r2SCAN on HSE06 geometries gives Ru on Al's site in wurtzite AlN [P63mc] (charge 0, spin 1/2, about C1 symmetry, nucleus: N with 3 Al at 1.84 to 1.88 Å and 1 Ru at 2.02 Å, 2.02 Å from the atom with the most spin, the lower in isotropic coupling's size of 2 such) (remark: in a test radical the isotropic part was over 25% off the all-electron value) an isotropic ¹⁴N hfcc of 8.51 MHz and a dipolar hyperfine coupling T of ¹⁴N (A∥ = A_iso + 2T) of 4.53 MHz.
HSE06 predicts that O replacing N next to a vacancy on the N sublattice in α-gallium nitride (charge +1, spin 1/2, about Cs symmetry, nucleus: N with 4 Ga at 1.94 to 1.97 Å, 1.96 Å from the atom with the most spin, mean of 2 alike) has an isotropic ¹⁴N hfcc of 8.37 MHz, a dipolar hyperfine coupling T of ¹⁴N (A∥ = A_iso + 2T) of 1.09 MHz, a CQ(¹⁴N) of 0.70 MHz, a ηQ of 0.57, a local spin population from Voronoi analysis of 0.022 electrons and a s-orbital spin population in the atom's PAW sphere of 0.003 electrons.